DFT results

LDA run on WMoGe4 [Cmmm] finished: density of states within about 0.2 eV of the Fermi level = 0.274 states/eV per atom
r²SCAN run on Sc2NS [#194], neutral antisite N on the S sublattice, 32-atom supercell finished: mean outward shift of the defect site's first shell of neighbours = -0.193 Å, largest shift of a host atom = 0.193 Å